Simulation summary

[HSE06 + SOC] GaGeTe [R-3m], holes: Seebeck coefficient (1e+18 cm⁻³ doping, 300 K) = 328 μV/K, Seebeck coefficient (1e+19 cm⁻³ doping, 300 K) = 154 μV/K, Seebeck coefficient (1e+20 cm⁻³ doping, 300 K) = 47 μV/K
[HSE06 + SOC] Cd2(SO4)(OH)2 [C2/c], holes: Seebeck coefficient (1e+18 cm⁻³ doping, 300 K) = 616 μV/K, Seebeck coefficient (1e+19 cm⁻³ doping, 300 K) = 419 μV/K, Seebeck coefficient (1e+20 cm⁻³ doping, 300 K) = 229 μV/K, Seebeck coefficient (1e+21 cm⁻³ doping, 300 K) = 85 μV/K
[r2SCAN + SOC] scheelite SrWO4 [I41/a], electrons: Seebeck coefficient (1e+18 cm⁻³ doping, 300 K) = -672 μV/K, Seebeck coefficient (1e+19 cm⁻³ doping, 300 K) = -474 μV/K, Seebeck coefficient (1e+20 cm⁻³ doping, 300 K) = -281 μV/K, Seebeck coefficient (1e+21 cm⁻³ doping, 300 K) = -124 μV/K
[r2SCAN + SOC] tetragonal Bi4Ti3O12, electron transport: Seebeck coefficient (1e+18 cm⁻³ doping, 300 K) = -422 μV/K, Seebeck coefficient (1e+19 cm⁻³ doping, 300 K) = -232 μV/K, Seebeck coefficient (1e+20 cm⁻³ doping, 300 K) = -80 μV/K, Seebeck coefficient (1e+21 cm⁻³ doping, 300 K) = -43 μV/K